yttrium copper lead sulfide YCuPbS3 [P2_1/m] | hybrid DFT (HSE06) | mean distance from the Pb site to its 3 nearest neighbours 3.025 Å
intermetallic La3YAu4Pb4 [C2/m] | DFT (r2SCAN) | mean distance from the Pb site to its 3 nearest neighbours 2.850 Å
intermetallic Ba3Ga4Pb2 [C2/m] | DFT (r2SCAN) | mean distance from the Pb site to its 3 nearest neighbours 2.781 Å